Simulation summary

## Sr2In3Ge2 in C2/m, monoclinic
r2SCAN meta-GGA results
ρλ product along the least favorable axis: 24.2 ×10⁻¹⁶ Ω m²